First-principles data

La2NbO5 [Pnma] by HSE -> maximum local magnetic moment 0.39 μB, μ_0M_s 0.09 T, FM stabilisation energy against the most favourable competing order -1 meV per magnetic atom
CoMoSeO6 [P21] by r²SCAN+U+rVV10 -> maximum local magnetic moment 2.61 μB, μ_0M_s 0.00 T, FM stabilisation energy against the most favourable competing order -10 meV per magnetic atom
Sr15Cu8MgIr8O48 [P1] by r²SCAN+U -> maximum local magnetic moment 1.14 μB, μ_0M_s 0.05 T, FM stabilisation energy against the most favourable competing order -30 meV per magnetic atom
Fe7Co2 [P-3m1] by r²SCAN+rVV10 -> maximum local magnetic moment 2.87 μB, μ_0M_s 2.51 T, absolute DOS spin polarization at EF 19 %, FM stabilisation energy against the most favourable competing order 151 meV per magnetic atom
Fe2GaO2(BO3) [Pbam] by r²SCAN+U (remark: the magnetic order is undecided) -> maximum local magnetic moment 3.41 μB, μ_0M_s 0.53 T, FM stabilisation energy against the most favourable competing order -13 meV per magnetic atom
Cd31VSe32 [C2/m] by r²SCAN -> maximum local magnetic moment 2.40 μB, μ_0M_s 0.00 T, absolute DOS spin polarization at EF 0.00 %, FM stabilisation energy against the most favourable competing order -4 meV per magnetic atom
TaCo [R-3m] by r²SCAN -> maximum local magnetic moment 1.72 μB, μ_0M_s 0.07 T, absolute DOS spin polarization at EF 5 %, FM stabilisation energy against the most favourable competing order -12 meV per magnetic atom
RuBe2 [P63/mmc] by r²SCAN (remark: the magnetic order is undecided) -> maximum local magnetic moment 0.32 μB, μ_0M_s 0.13 T, absolute DOS spin polarization at EF 18 %, FM stabilisation energy against the most favourable competing order 1 meV per magnetic atom
Sc16MnAl47 [I4/mmm] by GGA-PBEsol -> maximum local magnetic moment 2.75 μB, μ_0M_s 0.00 T, absolute DOS spin polarization at EF 0.00 %, FM stabilisation energy against the most favourable competing order -5 meV per magnetic atom
Ho6NiBi2 [P-62m] by r²SCAN (remark: 4f moments left out) -> maximum local magnetic moment 0.32 μB, μ_0M_s 0.19 T, absolute DOS spin polarization at EF 17 %, FM stabilisation energy against the most favourable competing order 10 meV per magnetic atom
LaFeAl4 [Pmma] by r²SCAN -> maximum local magnetic moment 1.60 μB, μ_0M_s 0.00 T, absolute DOS spin polarization at EF 0.00 %, FM stabilisation energy against the most favourable competing order -65 meV per magnetic atom
lacunar spinel GaMo4S8 [F-43m] by r²SCAN (remark: the magnetic order is undecided) -> maximum local magnetic moment 0.18 μB, μ_0M_s 0.05 T, FM stabilisation energy against the most favourable competing order 1 meV per magnetic atom
Sc4V23NiGe24 [C2] by r²SCAN -> maximum local magnetic moment 0.65 μB, μ_0M_s 0.00 T, absolute DOS spin polarization at EF 4 %
anti-Th3P4-type Gd4Sb3 by r²SCAN+rVV10 -> maximum local magnetic moment 7.37 μB, μ_0M_s 1.82 T, absolute DOS spin polarization at EF 100 %, FM stabilisation energy against the most favourable competing order 87 meV per magnetic atom
Ni4PdPt3 [P4/mmm] by r²SCAN -> maximum local magnetic moment 0.96 μB, μ_0M_s 0.56 T, absolute DOS spin polarization at EF 68 %, FM stabilisation energy against the most favourable competing order 40 meV per magnetic atom
MnTaO4 [P-1] by r²SCANh -> maximum local magnetic moment 3.29 μB, μ_0M_s 0.00 T, FM stabilisation energy against the most favourable competing order -18 meV per magnetic atom